DFT results

r2SCAN meta-GGA predicts that Al5AuRh4 (space group P4/mmm) has an elastic constant (C11) of 321 GPa, an elastic constant (C12) of 138 GPa, an elastic constant (C13) of 145 GPa, an elastic constant (C33) of 263 GPa, an elastic constant (C44) of 94.7 GPa and an elastic constant (C66) of 102 GPa.